| Formula | Case | Theory | Remark | Result |
|---|---|---|---|---|
| P substituting for Ru at the coincidence interface of RuAl(110) with Si-terminated 3C-SiC(111) | substituting for Ru 3.2 Å from the interface plane, one solute atom per 1.64 nm², matched at 13:20 surface cells, rotated by 16.1°, SiC strained by 0.8% and -1.3% | DFT-r2SCAN | not checked against measurements; an idealized interface, with no sites tried inside the SiC; the host has moments that may be an artifact | bulk-to-segregation-site energy difference for the solute, substitutional in bulk RuAl as reference (negative = exothermic segregation) -0.54 eV |
| Co in place of Ru at the Σ = 7 (321) symmetric tilt grain boundary (tilt axis [$\bar{1}$11]) in CsCl-type RuAl | solute coverage of one atom per 1.00 nm² | RPBE | not checked against measurements | energy change on moving the solute from a substitutional site in bulk RuAl to the most stable segregation site -0.30 eV |